DFT results

r2SCAN+rVV10 run on TiN(001) on SiC(10−10) (4H structure) (remark: this method failed its lab check) finished: separation work = 2.09 J/m^2, W_adh (upper limit 2 × metal surface energy) = 2.09 J/m^2, equilibrium wetting angle θ_eq = 80 degrees
r2SCAN+rVV10 with HSE06 band edges run on Fm-3m Co(100) on P-4m2 Si3Ge(110) [diamond structure (100)] (remark: this method failed a lab check: a barrier's change between two metals on one substrate) finished: Schottky barrier Φ_n = 0.53 eV, Schottky barrier Φ_p = 0.29 eV
r2SCAN+rVV10 with HSE06 band edges run on cubic Si(100)/trigonal CaMg2Sb2(0001) finished: valence band step from CaMg2Sb2 to Si = 0.00 eV, conduction band step from CaMg2Sb2 to Si = -0.06 eV
r2SCAN+rVV10 with HSE06 band edges run on tetragonal Li2CN2(101)/triclinic HfZrO4(101) [baddeleyite (-101)] finished: valence band step from HfZrO4 to Li2CN2 = 1.21 eV, conduction band step from HfZrO4 to Li2CN2 = 0.76 eV
r2SCAN+rVV10 run on Sb(0001) in contact with WC-terminated W2C(110) (ζ-Fe2N structure) finished: separation work = 1.46 J/m^2, equilibrium wetting angle θ_eq = 0 degrees, interfacial distance = 2.23 Å
r2SCAN run on Dy on AlP(001) finished: interfacial energy = -1.52 J/m^2
r2SCAN with hybrid band edges run on amorphous LuPO4 on 4H-SiC (remark: a learned potential made the glass) finished: valence band discontinuity (barrier for holes from 4H-SiC into LuPO4) = 2.061 eV
r2SCAN+rVV10 run on hexagonal WC(10-10) on a β-Mo2N(001) substrate finished: ideal work of separation (W_sep) = 4.35 J/m^2, smallest cross-interface atomic separation = 2.00 Å, ΔΦ (WC relative to Mo2N) = 1.80 eV
r2SCAN with HSE06 band edges run on MgCu2 on AlSb(001) (remark: this method failed its lab check) finished: Schottky barrier Φ_n = 0.76 eV, Schottky barrier Φ_p = 0.81 eV
r2SCAN+rVV10 run on CoAl(110) in contact with B-terminated TiB2(0001) (aluminium diboride structure) finished: separation work = 4.53 J/m^2, W_adh (upper limit 2 × metal surface energy) = 4.53 J/m^2, equilibrium wetting angle θ_eq = 46 degrees, interfacial distance = 1.78 Å
r2SCAN+rVV10 run on orthorhombic Zr3AlN(010) on an orthorhombic Sr2Nb2O7(010) substrate (remark: this method failed a lab check: work of separation) finished: ideal work of separation (W_sep) = 2.27 J/m^2
r2SCAN run on Ni in Ti finished: composition dependence of the stacking fault energy ∂γ_SFE/∂c = -9.368 mJ/m² per at.%, stacking fault energy of the pure metal = 349.498 mJ/m², misfit volume ΔV = -8.672 Å3
HSE06 + spin-orbit coupling run on In0.5625Al0.4375As0.0625P0.9375/GaAs on GaAs(001) finished: conduction band step from In0.5625Al0.4375As0.0625P0.9375 to GaAs = -0.236 eV, valence band step from GaAs to In0.5625Al0.4375As0.0625P0.9375 = -0.646 eV, calculated band gap E_g of In0.5625Al0.4375As0.0625P0.9375 = 2.186 eV, calculated band gap E_g of GaAs = 1.304 eV
r2SCAN run on Zr substituting for Co at the sevenfold-coordinated CoSi2(001)/Si(001) interface, 1.69 x 10^14 cm^-2 (remark: another sort of site lies lower; a lone dopant may differ; an idealized interface; this method failed its lab check) finished: change in n-type Schottky barrier height (doped − undoped) = -0.28 eV
r2SCAN+rVV10 with HSE06 band edges run on orthorhombic InSbS3(001) with an A15 Nb3Te(100) overlayer (remark: this method failed a lab check: a barrier's change between two metals on one substrate) finished: Schottky barrier Φ_n = 0.26 eV, Schottky barrier Φ_p = 1.89 eV
r2SCAN+rVV10 run on La(001) on N-ended Ta2N(11−21) (ε-Fe2N structure) (remark: this method failed its lab check) finished: separation work = 2.61 J/m^2, W_adh (upper limit 2 × metal surface energy) = 1.68 J/m^2, equilibrium wetting angle θ_eq = 0 degrees